First-principles data

Within HSE06 hybrid DFT, a neutral Cu-on-S antisite in FeCu4S4 (I-42m) (36-atom cell, from the pure elements) (remark: doubtful: it includes the strain energy of another functional's geometry) is found to have a ΔE_f of 2.34 eV.
Within PET-OMat-S (machine-learned potential), the (11-20) surface of CoCu2Al3 (P3m1) (5.4 Å film) is found to have a specific surface energy of 1.41 J/m2.
The (100) facet of Ge11C (C2, monoclinic) (8.1 Å thick film) was studied in r2SCAN meta-GGA, where its mean nearest-neighbour distance equals 2.321 angstrom, its extent of the slab's atomic coordinates along the surface normal equals 6.650 angstrom and its shortest interatomic distance equals 1.998 angstrom.
The (11-20) facet of CoPd2Ni4 (R3m, rhombohedral) (3.9 Å thick film) was studied in r2SCAN meta-GGA, where its average DOS within approximately ±0.2 eV of the Fermi level equals 0.862 states/eV per atom, its spin polarization near the Fermi level equals -65.34 % and its highest spin magnetic moment among all atomic sites equals 2.190 Bohr magnetons.